Ga2O3 (amorphous), nearest metal to an H on metal at an O vacancy holding one H (charge +1) | HSE06 ΔSCF on r²SCAN geometries (remark: not checked against measurements; a learned potential made the glass; some sites include a lasting rearrangement of the glass) | 1σ scatter in ΔEB(Ga 2p) over 12 sites where the atom is Ga 0.27 eV
a-InGaZnO (In:Ga:Zn = 1:2:1), metal with a share of the trapped electrons at interstitial H (charge -1; with two electrons trapped on metals) | HSE06 ΔSCF on r²SCAN geometries (remark: not checked against measurements; a learned potential made the glass; some sites may ionize in a larger cell; most sites include a lasting rearrangement of the glass; most sites are probably less stable than at charge +1) | 1σ scatter in ΔEB(Ga 2p) over 8 sites where the atom is Ga 0.40 eV | 1σ scatter in ΔEB(In 3d) over 14 sites where the atom is In 0.35 eV